{"compound": "first transition state in the aqueous cleavage of the Si-Sb bond of SiH2(OH)-SbH2 (a cluster model of antimony-doped silicon) by water (helped by NH3)", "system": "3 further explicit waters, etchant at 1 mol/L, associative path; at this point: Si-O forms and H transfer", "method": "ωB97M-V/SMD//B3LYP-D4", "bond order (Wiberg) of the Si–Sb linkage to the departing fragment": 0.95, "intrinsic atomic orbital partial charge on the central silicon atom [e]": 0.86, "q_IAO(leaving Sb) [e]": 0.12, "WBI of the forming Si–O bond": 0.34}
{"compound": "transition state in the aqueous oxidation of the Si-Sb bond of SiH2(OH)-SbH2 (a cluster model of antimony-doped silicon) by H2SO5", "system": "3 further explicit waters, etchant at 1 mol/L, its parts already together, one-step oxidation; at this point: Si-O forms, Sb-O forms, Si-Sb breaks, O-O breaks and 2 H transfers", "method": "ωB97M-V/SMD//B3LYP-D4", "bond order (Wiberg) of the Si–Sb linkage to the departing fragment": 0.96, "intrinsic atomic orbital partial charge on the central silicon atom [e]": 0.84, "q_IAO(leaving Sb) [e]": 0.20, "WBI of the forming Si–O bond": 0.28}